Calculated properties

* WO<sub>3</sub> [Pnma, orthorhombic]: r²SCAN energy of the self-trapped hole level above the valence band maximum 1.28 eV, STH binding energy 0.426 eV
* ZnMn<sub>3</sub>O<sub>7</sub>·3H<sub>2</sub>O [R-3, rhombohedral]: r2SCAN+U+rVV10 E<sub>f</sub> -1.50 eV per atom
* Pd<sub>5</sub>GaP(100) surface [P4/mmm, tetragonal]: r²SCAN γ<sub>surf</sub> 1.47 J m-2
* P<sub>4</sub>O<sub>9</sub> [R-3c, rhombohedral]: r2SCAN+rVV10 E<sub>f</sub> -2.05 eV per atom
* LiScBr<sub>4</sub> [P2/m, monoclinic]: HSE calculated bandgap 3.60 eV
* BeHgGe<sub>2</sub>P<sub>4</sub>(101) surface [I-4, tetragonal]: r²SCAN (remark: may be polar) γ<sub>surf</sub> 0.92 J m-2
* Cu<sub>2</sub>ZnSnSeS<sub>3</sub> [Cm, monoclinic]: the study of doping limits (r2SCAN, against HSE06's band edges) E<sub>C</sub> − E<sub>F</sub> at the n-type doping limit 0.39 eV, p-type doping limit above the VBM 0.08 eV
* Pt<sub>3</sub>In<sub>2</sub>(0001) surface [P6<sub>3</sub>/mmc, hexagonal]: the study of adsorption in HSE06+D4 (starting from r2SCAN's structures) H adsorption energy (HSE06+D4) -0.75 eV, HSE06-D4 adsorption energy of CO -1.35 eV, ΔΔE_ads(H − CO) with the D4-corrected HSE06 hybrid functional 0.60 eV